Computed values

Compound; Case; Theory; Remark; ¹⁷O quadrupolar coupling constant C_Q [MHz]; Asymmetry parameter η of the electric field gradient tensor
InGaZnO4 (amorphous); "O atom (bonded to 2 Ga and 1 Zn; 2.95 Å from the defect) at an O vacancy (charge +2; the missing O was bonded to 2 Ga and 1 Zn; nearest metals Ga at 2.3 Å, Zn at 2.6 Å, Ga at 3.0 Å, Ga at 3.4 Å and Zn at 3.4 Å)"; r²SCAN; "such values missed their lab check; a learned potential made the glass"; 5.75; 0.56